First-principles data

Task: estimate the DFT (r2SCAN) result for O<sub>17</sub>Rb<sub>2</sub>V<sub>8</sub> (space group C2/m, #12).
Answer: net magnetic moment μ 0.30 μB/atom

Task: estimate the rigid-ion Morse (force field) result for BaO<sub>9</sub>Sn<sub>3</sub>Sr<sub>2</sub> (space group P4/mmm, #123) (under biaxial strain of +1.5% in the (001) plane).
Answer: cell volume per atom 13.9 A^3/atom

Q: What does MACE-MPA-0+D3(BJ) (machine-learned potential) give for ordered Mg<sub>0.25</sub>Cd<sub>0.5</sub>Zn<sub>0.25</sub>Te (space group Cm, #8)?
A: The cell volume per atom is 32.9 A^3/atom.

Q: What does SevenNet-0 (machine-learned potential) give for O<sub>6</sub>SnSrTi<sub>2</sub> (space group Fm-3m, #225) (remark: without LO-TO splitting)?
A: The top zone-centre optical mode is 789 cm^-1.

Task: estimate the DFT (LDA) result for AsClHg<sub>2</sub> (space group R3m, #160).
Answer: elastic stiffness c33 46.49 GPa and elastic stiffness c44 1.69 GPa

Q: What does PBE+U give for HfO<sub>6</sub>Pb<sub>2</sub>V (space group P4mm, #99)?
A: The largest local spin magnetic moment μ<sub>spin</sub> is 1.020 Bohr magnetons.

Q: What does PBE+D3(BJ) give for ordered GaP<sub>0.5</sub>As<sub>0.5</sub> (space group Pmn2<sub>1</sub>, #31) (under biaxial strain of +1% in the (001) plane)?
A: The cell volume per atom is 22.1 A^3/atom.

Q: What does GLLB-SC give for GaO<sub>3</sub>Sc (space group R3c, #161) ([0001] axis strained uniaxially by -3%)?
A: The direction-averaged hole mass m<sub>h</sub> (harmonic mean) is 1.084 m0.